orthorhombic Li₂(OH)At in #62 by r2SCAN → ⟨q_Bader⟩(Li) 0.89 e, ⟨q_Bader⟩(O) -1.49 e, ⟨q_Bader⟩(H) 0.55 e, ⟨q_Bader⟩(At) -0.85 e
cubic Cs₃Ca₄F₁₂ in #229 by r2SCAN → ⟨q_Bader⟩(Cs) 0.91 e, ⟨q_Bader⟩(Ca) 1.68 e, ⟨q_Bader⟩(F) -0.79 e
cubic Y₄PtAl in #216 by r2SCAN → ⟨q_Bader⟩(Y) 1.19 e, ⟨q_Bader⟩(Pt) -2.87 e, ⟨q_Bader⟩(Al) -1.68 e
monoclinic AlVO₄ in #12 by r2SCAN → ⟨q_Bader⟩(Al) 2.60 e, ⟨q_Bader⟩(V) 2.35 e, ⟨q_Bader⟩(O) -1.24 e
tetragonal Sr₃CrSbO₇ in #107 by r2SCAN+U → ⟨q_Bader⟩(Sr) 1.60 e, ⟨q_Bader⟩(Cr) 1.84 e, ⟨q_Bader⟩(Sb) 3.12 e, ⟨q_Bader⟩(O) -1.39 e
tetragonal CsGe₂Cl₅ in #140 by r2SCAN+rVV10 → ⟨q_Bader⟩(Cs) 0.87 e, ⟨q_Bader⟩(Ge) 1.17 e, ⟨q_Bader⟩(Cl) -0.64 e
orthorhombic Li₂MnS₂ in #72 by r2SCAN → ⟨q_Bader⟩(Li) 0.90 e, ⟨q_Bader⟩(Mn) 1.09 e, ⟨q_Bader⟩(S) -1.44 e
CaCoGa3 in I4mm by r2SCAN → ⟨q_Bader⟩(Ca) 1.39 e, ⟨q_Bader⟩(Co) -0.63 e, ⟨q_Bader⟩(Ga) -0.25 e
FrAlTe2 in C2/c by r2SCAN+rVV10 → ⟨q_Bader⟩(Fr) 0.80 e, ⟨q_Bader⟩(Al) 2.01 e, ⟨q_Bader⟩(Te) -1.41 e
triclinic Y₆NiI₁₀ in #2 by r2SCAN+rVV10 → ⟨q_Bader⟩(Y) 1.71 e, ⟨q_Bader⟩(Ni) -3.02 e, ⟨q_Bader⟩(I) -0.73 e
monoclinic Ba₆AsTe₂Cl₃ in #12 by r2SCAN+rVV10 → ⟨q_Bader⟩(Ba) 1.29 e, ⟨q_Bader⟩(As) -1.95 e, ⟨q_Bader⟩(Te) -1.49 e, ⟨q_Bader⟩(Cl) -0.94 e
InRhSbO6 in P-31c by r2SCAN → ⟨q_Bader⟩(In) 2.06 e, ⟨q_Bader⟩(Rh) 1.65 e, ⟨q_Bader⟩(Sb) 3.04 e, ⟨q_Bader⟩(O) -1.12 e
monoclinic CuNi₂Se₃ in #11 by r2SCAN+rVV10 → ⟨q_Bader⟩(Cu) 0.41 e, ⟨q_Bader⟩(Ni) 0.36 e, ⟨q_Bader⟩(Se) -0.38 e
tetragonal Mg₂HfRh₅B₂ in #127 by r2SCAN → ⟨q_Bader⟩(Mg) 1.64 e, ⟨q_Bader⟩(Hf) 1.57 e, ⟨q_Bader⟩(Rh) -0.95 e, ⟨q_Bader⟩(B) -0.05 e
orthorhombic BaLa₃In₄ in #51 by r2SCAN → ⟨q_Bader⟩(Ba) 1.05 e, ⟨q_Bader⟩(La) 1.17 e, ⟨q_Bader⟩(In) -1.14 e
KHfPS5 in C2/m by r2SCAN+rVV10 → ⟨q_Bader⟩(K) 0.85 e, ⟨q_Bader⟩(Hf) 2.21 e, ⟨q_Bader⟩(P) 1.62 e, ⟨q_Bader⟩(S) -0.94 e
monoclinic NiFe₂Cl₈ in #12 by r2SCAN+U+rVV10 → ⟨q_Bader⟩(Ni) 1.18 e, ⟨q_Bader⟩(Fe) 1.60 e, ⟨q_Bader⟩(Cl) -0.55 e
monoclinic Sc₂Nb₄Sn₃C₃ in #15 by r2SCAN → ⟨q_Bader⟩(Sc) 1.56 e, ⟨q_Bader⟩(Nb) 1.28 e, ⟨q_Bader⟩(Sn) -0.79 e, ⟨q_Bader⟩(C) -1.95 e
Zn2Ga7Al2 in C2/m by r2SCAN → ⟨q_Bader⟩(Zn) -0.12 e, ⟨q_Bader⟩(Ga) -0.22 e, ⟨q_Bader⟩(Al) 0.89 e
Sc4Ir3Al16 in P4/mmm by r2SCAN → ⟨q_Bader⟩(Sc) 1.40 e, ⟨q_Bader⟩(Ir) -4.92 e, ⟨q_Bader⟩(Al) 0.57 e
Ti3O5 in C2/m by r2SCAN+U → ⟨q_Bader⟩(Ti) 2.15 e, ⟨q_Bader⟩(O) -1.29 e
monoclinic Hf₂IrZn in #11 by r2SCAN → ⟨q_Bader⟩(Hf) 1.59 e, ⟨q_Bader⟩(Ir) -2.42 e, ⟨q_Bader⟩(Zn) -0.75 e
orthorhombic HgBeSe₂ in #33 by r2SCAN → ⟨q_Bader⟩(Hg) 0.45 e, ⟨q_Bader⟩(Be) 1.64 e, ⟨q_Bader⟩(Se) -1.04 e
orthorhombic MgPtGa₄ in #63 by r2SCAN → ⟨q_Bader⟩(Mg) 1.59 e, ⟨q_Bader⟩(Pt) -1.79 e, ⟨q_Bader⟩(Ga) 0.05 e
cubic PdIn₆Ga₂O₈ in #225 by r2SCAN → ⟨q_Bader⟩(Pd) -1.14 e, ⟨q_Bader⟩(In) 1.32 e, ⟨q_Bader⟩(Ga) 1.90 e, ⟨q_Bader⟩(O) -1.32 e
orthorhombic HfSn₂ in #63 by r2SCAN → ⟨q_Bader⟩(Hf) 1.29 e, ⟨q_Bader⟩(Sn) -0.65 e
monoclinic K₂LaAcO₄ in #10 by r2SCAN → ⟨q_Bader⟩(K) 0.81 e, ⟨q_Bader⟩(La) 2.05 e, ⟨q_Bader⟩(Ac) 2.16 e, ⟨q_Bader⟩(O) -1.46 e
monoclinic V₃CoRh₆ in #11 by r2SCAN → ⟨q_Bader⟩(V) 1.17 e, ⟨q_Bader⟩(Co) 0.21 e, ⟨q_Bader⟩(Rh) -0.62 e
monoclinic Rh₃IrZn in #12 by r2SCAN → ⟨q_Bader⟩(Rh) -0.11 e, ⟨q_Bader⟩(Ir) -0.15 e, ⟨q_Bader⟩(Zn) 0.48 e
tetragonal Tl₂CuNiF₆ in #123 by r2SCAN+U → ⟨q_Bader⟩(Tl) 0.89 e, ⟨q_Bader⟩(Cu) 1.46 e, ⟨q_Bader⟩(Ni) 1.49 e, ⟨q_Bader⟩(F) -0.79 e
Ca2Ir5Si4 in Fmmm by r2SCAN → ⟨q_Bader⟩(Ca) 1.47 e, ⟨q_Bader⟩(Ir) -1.55 e, ⟨q_Bader⟩(Si) 1.20 e
rhombohedral K₂Al(IO₃)₆ in #148 by r2SCAN → ⟨q_Bader⟩(K) 0.90 e, ⟨q_Bader⟩(Al) 2.61 e, ⟨q_Bader⟩(I) 2.74 e, ⟨q_Bader⟩(O) -1.16 e